r2SCAN ΔSCF on r2SCAN+rVV10 geometries predicts that a C atom (in CF2; bonded to 2 F, and to N and Si of the surface) of reacted CF2 (inserted into a surface Si-N bond) on amorphous Si2N2O with 1.7 NH2, 3.4 OH and 3.4 NH per nm² (coverage 0.85 per nm²) (remark: not checked against measurements; one small patch, and a learned potential made the glass; the surface is metastable, as it has a lower form; other products may be lower) has a XPS chemical shift of C 1s vs. C bonded to 2 F in CF2(g) of -4.22 eV, an initial-state part of BE(C 1s) − BE(1s of C bonded to 2 F in CF2 gas) of -1.10 eV and a C 1s BE shift due to final-state effects, referenced to C with 2 bonded F neighbors in CF2 vapor of -3.12 eV.

r²SCAN gives interstitial H atom in the vicinity of the a-La2O3/a-SiO2 interface (2.4 Å into the amorphous SiO2 from interface 1, bonded to 1 O at charge +1, bonded to 1 Si at charge -1) (remark: one site in one model; includes a wider rearrangement of the stack; not converged with the cell's size; the same calculation in HSE06 missed its lab check) a U_eff = E(q+1) + E(q−1) − 2E(q) at q = 0 of -1.87 eV.

HSE06 gives the F–Nb complex (F_i–Nb_Zr) in monoclinic ZrO2 (#14) (charge -1, spin 1/2, about C1 symmetry, nucleus: Zr with 7 O at 2.05 to 2.30 Å, 3.38 Å from the atom with the most spin) a N↑ − N↓ in the atom's Voronoi cell of 0.003 electrons, a net s-electron spin within the atom's projector augmented-wave sphere of 0.001 electrons and a d-orbital spin population in the atom's PAW sphere of 0.002 electrons.

HSE06 on r2SCAN geometries predicts that a Zn atom (bonded to 5 O; to 4 O without the defect; 3.92 Å from the defect) at an O vacancy with one H 2.4 Å away (charge -1; as H on metal; the missing O was bonded to 1 In and 3 Zn; the metals nearest to the vacant site are In at 1.7 Å, Zn at 1.8 Å, Zn at 2.0 Å, Zn at 2.3 Å and In at 3.3 Å) in amorphous oxide of In and Zn in the atomic ratio 1:3 (remark: such values missed their lab check; a learned potential made the glass; it may ionize in a larger cell; metals trap two of the electrons, and in HSE06 such forms are almost never as stable as charge +1) has a ⁶⁷Zn quadrupolar coupling constant C_Q of -21.8 MHz.

PBEsol gives m-ZrO2 (space group P21/c) with uncompensated oxygen vacancies at 3.12% of oxygen sites (clamped to the polar phase's (001) plane at 0% biaxial strain, in its own lowest orientation, Zr32O62 cell) (remark: not checked against measurements) a theoretical band-gap energy (counting any defect levels) of 0.61 eV.

r²SCAN predicts that the Mn-N pair (Mn on Ir's site and interstitial N) in Ir (Fm-3m) (108-site supercell, 3.22 Å apart, sharing 2 host neighbours, N beside 4 Ir) has a minimum N-Ir distance of 1.91 angstrom.

rev-vdW-DF2 on r2SCAN+rVV10 geometries gives one Nb atom on free-standing monolayer 1T-HfS2 with one S vacancy in the upper face (remark: not checked against measurements) an E_b(top→bottom) through the sheet, referenced to the landing site of 1.93 eV and an E_a for penetration of the sheet from below, from the landing site of 2.39 eV.

r²SCAN predicts that a Ga atom (with a share of the trapped electrons; neighbours O at 1.84, 1.89 and 1.90 Å; nearest metal Ga at 2.50 Å; 1.58 Å from the defect) at an O vacancy with one H 2.2 Å away (charge -1; as H on metal; the missing O was bonded to 3 Ga; the metals nearest to the vacant site are Ga at 1.6 Å, Ga at 1.6 Å, Ga at 2.5 Å, Ga at 3.2 Å and Ga at 3.3 Å) in amorphous In-Ga-Zn oxide (In:Ga:Zn = 1:3:2) (remark: such values missed their lab check; a learned potential made the glass; metals trap two of the electrons, and in HSE06 such forms are almost never as stable as charge +1; the sign means little, as η is near 1) has a ⁷¹Ga NMR quadrupolar coupling parameter C_Q of -17.6 MHz and an EFG tensor asymmetry of 0.98.

r2SCAN+rVV10 gives the reaction Ga-O + H2S → Ga-SH + H-O of one molecule with one Ga-O bond in amorphous Ga2O3 (at one 1.79 Å bond picked for a low transition state and for a low product, with the attacked Ga bonded to 4 O, and the leaving O to 2 Ga at an angle of 103° to the bond) (remark: a learned potential made the glass) a zero-point contribution to the precursor-state energy (referenced to the gas-phase molecule and pristine glass) of 0.07 eV.

r2SCAN molecular dynamics predicts that the recoil ejection of Ge from the surface of Si0.5Ge0.5(100)-(2 × 1) with singly H-capped dimer atoms and 4.9 × 10¹⁴ cm⁻² of H replaced by F (kick along the outward normal to the Ge atom, which has 2 Ge-Si and 1 Ge-Ge bonds to the surface and lies 2.62 Å below the highest atom, 1.22 nm² cell at 0 K, one trajectory after a recoil of 7.486 eV) has an atomic-sphere magnetic moment of the Ge at t = 136.3 fs of 0.69 μ_B, an atomic-sphere magnetic moment of the Ge at t = 173.8 fs of 0.71 μ_B and an atomic-sphere magnetic moment of the Ge at t = 217.3 fs of 0.74 μ_B.

r2SCAN+rVV10 predicts that CO adsorbed at the bare (100) facet of ZrN (coverage 0.73 per nm², intact) (remark: the program warned about an electronic state) has a min. d(C–Zr), adsorbate C to surface Zr of 2.24 angstrom, a min. d(O–Zr), adsorbate O to surface Zr of 2.40 angstrom and a largest change in d(C–O) from the free to the adsorbed molecule of 0.078 angstrom.

HSE06 on r2SCAN+rVV10 geometries predicts that lithium and hafnium co-doped AlN, rocksalt phase, at 2.08% and 4.17% of the cation sites, respectively (stress-free, one quasi-random Al45Hf2LiN48 cell) (remark: this method missed its lab check) has a theoretical band-gap energy (counting any defect levels) of 3.42 eV.

r2SCAN+rVV10 predicts that the etch step *Al + *NH2 + HBr(g) → *Al-Br + NH3(g) (HBr turning NH2 into NH3; once the site has reacted with 2 HBr) on bare AlN(10-10) (0.93 nm² cell) has a theoretical gap between the highest occupied and lowest unoccupied levels of the thin slab before reaction, including surface states of 3.21 eV and a theoretical electronic gap of the thin product slab (surface states included, no gas-phase products present) of 2.88 eV.

HSE06//r2SCAN+rVV10 predicts that the clean (2×2) adatom-reconstructed Si(111) surface, with rest atoms, after uptake of 11.7 Br atoms/nm² (1.53 nm² cell) (remark: a rebuilt layer, which a real surface needn't reach; r2SCAN+rVV10 missed its lab check on level shifts; this coverage is unstable against its neighbours, or a lower structure was missed) has an E_VBM − E_vac for the upper half of the slab of -6.13 eV and a lowest empty level of the top half of the slab, measured from vacuum of -4.58 eV.

r²SCAN gives an In atom (neighbours O at 2.04, 2.05, 2.15, 2.31 and 2.34 Å; nearest metal In at 3.32 Å; 2.58 Å from the defect) at interstitial H (charge +1; as a hydroxyl; nearest metals In at 2.6 Å, In at 2.7 Å, In at 2.8 Å, In at 2.9 Å and In at 3.0 Å) in amorphous oxide of In and Zn in the atomic ratio 2:1 (remark: not checked against measurements; a learned potential made the glass; without the cell's charged background, about 0.2 eV higher per unit of positive charge; with the core hole its sign may differ) an initial-state ΔBE(In 1s) vs. the In mean in the defect-free film of 0.56 eV and an initial-state In 1s core-level binding energy shift relative to the same atom in the defect-free structure of 0.44 eV.

ωB97M-V/C-PCM//B3LYP-D4 predicts that aqueous Si-O scission with the H3PO4/H3O⁺ pair as the etchant (SiF3-OSi(OH)3 cluster for SiO2) (3 further explicit waters, etchant at 1 mol/L, its parts already together, associative path) (remark: this method missed its lab check) has a G_rel of the product complex (25 °C, reference: infinitely separated reactants) of 42.6 kJ/mol.